{"compound": "the reaction Mo(CO)6* → Mo(CO)5* + CO* on Si-terminated tetragonal MoSi2(112) precovered with 15.7 Si per nm²", "system": "1.65 nm² cell", "method": "RPBE//rev-vdW-DF2", "remark": "the surface itself rearranges; the layer rearranges into a lower form than its reference; the barrier may be far too high, as the path may not begin at the reactant's lowest pose; the search may have missed a lower arrangement of the layer; the layer is metastable; the barrier may be far too high, as the top wasn't joined to the reactant; no saddle, as the path falls straight to the products", "barrier along the proposed path, relative to the adsorbed reactant [eV]": 0.93, "E_max(proposed path) − E(separately adsorbed products) [eV]": 0.58}
{"compound": "SiBr4* on Si-terminated TiSi2(021) (C49 phase, cell with a < c < b)", "method": "r2SCAN+rVV10//rev-vdW-DF2", "remark": "the same calculation in rev-vdW-DF2 missed its lab check", "adsorption energy E_ads (negative = bound) [eV]": -0.44, "E_form (ref. HBr(g), SiH4(g), H2(g)) [eV]": -3.58}
{"compound": "2L HfSe2 with antiparallel AbC-AcB stacking order", "system": "+4% in-plane biaxial strain, sites labeled bottom to top, uppercase for anions and lowercase for cations", "method": "rev-vdW-DF2", "remark": "not checked against measurements", "potential step ΔV (upper minus lower vacuum) [mV]": 45.8, "frequency of the shearing vibration between rigid layers [cm⁻¹]": 11.8, "ω_LBM (rigid layers) [cm⁻¹]": 26.6, "difference in mean electrostatic potential at the atomic sites (upper layer minus lower) [mV]": 37.4}
{"compound": "Mo", "space_group": "Im-3m", "system": "Li replacing Mo at the peak of the γ-surface path for a 1/2[1-11] displacement on (110)", "method": "r2SCAN", "QTAIM charge of Li in the site adjacent to the fault plane [e]": 0.82, "d_min(Li–X) at the site nearest the fault plane, X = any neighboring atom [angstrom]": 2.695, "Q_Bader(Li), far from the fault [e]": 0.83, "dNN(Li) far from the fault [angstrom]": 2.747, "defect relaxation volume away from the fault, in the bulk-like region [Å^3]": -2.8}